Computed values

r²SCAN+rVV10 predicts that Zr3RuZn2 [P4/mmm] has a volume of 17.8 Å3/atom.